DFT results

At the r²SCAN level, a Zn atom (bonded to 5 O at 1.98 to 2.26 Å) in amorphous gallium-zinc oxide (1:2 Ga:Zn) (defect-free, quenched sample 4) (remark: such values missed their lab check; a learned potential made the glass) shows a quadrupole coupling C_Q of ⁶⁷Zn of 10.5 MHz and a field-gradient asymmetry η of 0.85.

At the r²SCAN level, a Zn atom (bonded to 5 O at 1.93 to 2.49 Å) in amorphous Ga-Zn oxide (Ga:Zn = 1:5) (defect-free, quenched sample 7) (remark: such values missed their lab check; a learned potential made the glass) shows a quadrupole coupling C_Q of ⁶⁷Zn of -29.0 MHz and a field-gradient asymmetry η of 0.72.